Simulation summary

polar Pca2_1 Hf₀.₅Zr₀.₅O₂(111) slab between the (0001) faces of two ruthenium electrodes shorted together, 6 cation planes thick, ordered alloy, hcp Ru strained to fit the film, abrupt single-domain model, polarization counted from cubic fluorite, polarized from bottom to top, with one O vacancy just under cation plane 2 from the bottom (by its place in the cubic fluorite), on a site that is fourfold in the bulk, one per 45 Å², neutral cell, planes counted from the interface that the polarization points away from
functional: r2SCAN+rVV10
remark: not checked against measurements
ΔE_band relative to EF at cation plane no. 1 (defective − defect-free): -0.26 eV
ΔE_band relative to EF at cation plane no. 2 (defective − defect-free): -0.81 eV
ΔE_band relative to EF at cation plane no. 3 (defective − defect-free): -0.70 eV
ΔE_band relative to EF at cation plane no. 4 (defective − defect-free): -0.47 eV
ΔE_band relative to EF at cation plane no. 5 (defective − defect-free): -0.24 eV
ΔE_band relative to EF at cation plane no. 6 (defective − defect-free): -0.05 eV

ferroelectric orthorhombic (Pca2_1) Hf₀.₅Zr₀.₅O₂(111) sandwiched between short-circuited Rh(111) electrodes, 6 cation planes thick, ordered alloy, fcc Rh strained to fit the film, abrupt single-domain model, polarization counted from cubic fluorite, polarized from bottom to top, with one O vacancy just above cation plane 1 from the bottom (by its place in the cubic fluorite), on a site that is fourfold in the bulk, one per 45 Å², neutral cell, planes counted from the interface that the polarization points away from
functional: r2SCAN+rVV10
remark: not checked against measurements
ΔE_band relative to EF at cation plane no. 1 (defective − defect-free): 0.15 eV
ΔE_band relative to EF at cation plane no. 2 (defective − defect-free): -0.29 eV
ΔE_band relative to EF at cation plane no. 3 (defective − defect-free): -0.21 eV
ΔE_band relative to EF at cation plane no. 4 (defective − defect-free): -0.12 eV
ΔE_band relative to EF at cation plane no. 5 (defective − defect-free): -0.06 eV
ΔE_band relative to EF at cation plane no. 6 (defective − defect-free): -0.01 eV

shorted FeCAP made of (001)-oriented Pca21 Hf₀.₅Zr₀.₅O₂ and (111)-oriented, titanium-terminated TiN electrodes, 8 cation planes thick, ordered alloy, rock-salt TiN strained to fit the film, abrupt single-domain model, polarization counted from cubic fluorite, polarized from bottom to top, with one O vacancy between cation planes 3 and 4 from the bottom, on a site that is fourfold in the bulk, one per 79 Å², neutral cell, planes counted from the interface that the polarization points away from
functional: r2SCAN+rVV10
remark: not checked against measurements; the film became distorted at an interface
ΔE_band relative to EF at cation plane no. 1 (defective − defect-free): 0.00 eV
ΔE_band relative to EF at cation plane no. 2 (defective − defect-free): -0.01 eV
ΔE_band relative to EF at cation plane no. 3 (defective − defect-free): 0.08 eV
ΔE_band relative to EF at cation plane no. 4 (defective − defect-free): 0.08 eV
ΔE_band relative to EF at cation plane no. 5 (defective − defect-free): -0.01 eV
ΔE_band relative to EF at cation plane no. 6 (defective − defect-free): 0.00 eV